DFT results

r2SCAN with semicore states run on a-InGaZnO4 (cooling rate 270 K/ps), In atom (bonded to 5 O at 2.02 to 2.46 Å), defect-free, quenched sample 4 (remark: such values missed their lab check, which had only other elements; a learned potential made the glass) finished: indium-115 quadrupolar coupling C_Q = 319 MHz